Calculations on Ba4Pu3MoO12 (Im-3m, cubic) with r2SCAN yield a site-projected magnetic moment of Mo of 1.00 Bohr magnetons.

With r2SCAN, we obtain for V3B2 (P4/mbm, tetragonal) an interband imaginary permittivity ε″ at 0.5 eV of 50, an interband imaginary permittivity ε″ at 0.75 eV of 48, an interband imaginary permittivity ε″ at 1 eV of 42, an interband imaginary permittivity ε″ at 1.25 eV of 34, an interband imaginary permittivity ε″ at 1.5 eV of 28 and an interband imaginary permittivity ε″ at 2 eV of 23.

Calculations on Na3CuO3 (P42/mnm, tetragonal) with r2SCAN yield a splitting of the top two valence bands of 0.00 eV.

With r2SCAN, we obtain for ScPtCuAu (I-4m2, tetragonal) an average net Bader charge per Sc atom of 1.67 e, an average net Bader charge per Pt atom of -0.95 e, an average net Bader charge per Cu atom of 0.02 e and an average net Bader charge per Au atom of -0.74 e.

With r2SCAN, we obtain for Y2Pd3PtSi4 (P-4m2, tetragonal) an occupation n_3p per Si atom of 2.9 and an occupied Si 3p band centre relative to E_F of -3.88 eV.

With r2SCAN, we obtain for LaIr2Al2 (I4/mmm, tetragonal) a K_0 of 136 GPa.

Calculations on Sc3Cu3Sb4 (I-43d, cubic) with r²SCAN shifted to the HSE06 gap yield a direct contribution to the absorption coefficient at 589 nm of 70 per μm and a maximum theoretical PV efficiency for a 0.5-micrometer-thick absorber (direct absorption only) of 15.4 %.

Calculations on La5NiFe4O15 (C2/m, monoclinic) with r²SCAN+U yield a DOS at the Fermi level of 0.032 per eV per atom.

With r2SCAN, we obtain for ordered NiRh2Ga0.5Al0.5 (P4/mmm, tetragonal) a mass density of 10 g/cm³.

With r2SCAN, we obtain for YAgAu2Ga2 (P-3m1) a bulk resistivity times mean free path along the axis where the product is largest of 12.6 ×10⁻¹⁶ Ω m².

Calculations on Nb2IrB2 (Immm, orthorhombic) with r2SCAN yield a K_0 of 294 GPa.

With r²SCAN+rVV10, we obtain for Pb(SCN)2 (C2/c, monoclinic) a C46 of -3.4 GPa.

Calculations on BaZn2Sn2 (I4/mmm, tetragonal) with r2SCAN yield an occupation n_5p per Ba atom of 6.0, an occupied Ba 5p band centre relative to E_F of -13.86 eV, an occupation n_3d per Zn atom of 10, an occupied Zn 3d band centre relative to E_F of -7.55 eV, an occupation n_5s per Sn atom of 1.7 and an occupied Sn 5s band centre relative to E_F of -7.14 eV.

Calculations on CaCuAgSi2 (I-4m2, tetragonal) with r2SCAN yield a real part of the relative permittivity at 633 nm of 1.2 and an ε_2 at 633 nm of 7.3.

With r2SCAN, we obtain for Ba2Al6O11 (Pnnm, orthorhombic) a C44 of 56.3 GPa, a C55 of 78.1 GPa and a C66 of 77.5 GPa.

With r2SCAN, we obtain for Ni2PdAl3 (P4/mmm) a Ni–Al nearest-neighbor distance of 2.49 Å and a Pd–Al nearest-neighbor distance of 2.63 Å.